Calculated properties

HfZr₃Se₁₂ in Cm | rVV10 | ΔE_mix vs. P21/m HfSe₃ and P21/m ZrSe₃: -0.015 meV atom⁻¹
HfZrSe₆ in P-1 | DFT (LDA) (remark: doubtful: it includes the strain energy of another functional's geometry) | ΔE_mix vs. P21/m HfSe₃ and P21/m ZrSe₃: 0.038 meV atom⁻¹